DFT results

Calculations on the (001) surface of orthorhombic germanium monoselenide with r²SCAN+rVV10 yield a surface energy per unit area of 0.35 J/m^2. Calculations on the (103) surface of CuEr2Ga (P4/mmm) with r2SCAN (remark: perhaps lowered by a distortion) yield a surface energy per unit area of 1.34 J/m^2. Calculations on the (211) surface of Ca2Ir2O7 (Fd-3m) with r²SCAN+rVV10 yield a surface energy per unit area of 1.74 J/m^2. Calculations on the (11-22) surface of ZrMn2 (P63/mmc) with r2SCAN yield a surface energy per unit area of 1.95 J/m^2. With r2SCAN, we obtain for the (101) surface of F40GaMg8Sb7 (P1) a surface energy per unit area of 0.47 J/m^2. Calculations on the (032) surface of Ag2GeHgS4 (Pc) with r²SCAN+rVV10 (remark: perhaps lowered by a distortion) yield a surface energy per unit area of 0.40 J/m^2. With r2SCAN, we obtain for the (01-12) surface of BiErO3 (R3c) a surface energy per unit area of 0.78 J/m^2. With r2SCAN, we obtain for the (103) surface of Pd3Pt2 (I4/mmm) a surface energy per unit area of 1.74 J/m^2.